Calculated properties

We ran r²SCAN+rVV10 on a freestanding Hf₀.₅Zr₀.₅O₂ membrane with (111) faces and 6 cation layers, derived from the monoclinic P21/c polymorph (Hf and Zr in alternate planes, bare, doped with 1 Si for Hf per 49 Å² cell, dopants in the outermost cation layer) (remark: not checked against measurements; includes a lasting rearrangement of the host) and found that its mean effective coordination number of Si is 3.9, its mean bond length of Si is 1.644 Å, its mean Bader charge of Si is 3.19 e and its mean change in the bond vectors far from the dopants is 0.01 Å.